Calculated properties

Q: What does LAK on r2SCAN geometries give for an O atom (bonded to 2 In and 2 Ga; 3.31 Å from the defect) at an O vacancy (charge 0; the missing O was bonded to 2 In, 1 Ga and 1 Zn; nearest metals In at 2.1 Å, Zn at 2.2 Å, In at 2.3 Å, Ga at 2.4 Å and Zn at 3.3 Å) in amorphous-phase InGaZnO₄ (remark: such values missed their lab check; a learned potential made the glass)?
A: The quadrupole coupling C_Q of ¹⁷O is -2.75 MHz.